First-principles data

Compound & Space group & Case & Theory & Result \\
\hline
MgN2 & I4/mmm & - & PBEsol & volume 9.8 Å³/atom \\
HfPtS4 & - & sheet, +1.5% biaxial strain in its plane & PBEsol & energy relative to the unstrained cell 3.675 meV/atom; mean in-plane stress, positive in tension 1.209 N/m \\
Mo3Al5 & P4/mmm & - & LAK & density of states within about 0.2 eV of the Fermi level 0.570 states/eV per atom \\
CGeSn2 & Cm & - & PET-MAD-S 1.6 (machine-learned potential) & elastic Debye temperature 313.1 K \\